NaAlSe2 in I4/mcm by DFT-PBEsol → lowest q = 0 optical phonon frequency ν_opt (minus sign if imaginary) 70.59 1/cm, orientation-averaged phonon thermal conductivity at 300 K 1.800 W/mK, phonon thermal conductivity κph in the plane normal to c at 300 K 0.811 W/mK, κL,c(300 K) 3.777 W/mK, κl,avg (300 K, no isotope scattering) 1.817 W/mK